compound, symmetry, case, theory, result
monoclinic WNb35N18, "Cm, No. 8", (110) face, r²SCAN, specific surface energy 3.11 J/m2
monoclinic RhRu5Ta4, "C2/m, No. 12", (510) face, RPBE, ΔE_O (RPBE) -2.10 eV; ΔE_N (RPBE) -1.70 eV; nitrogen adsorption energy minus oxygen adsorption energy calculated with the RPBE functional 0.40 eV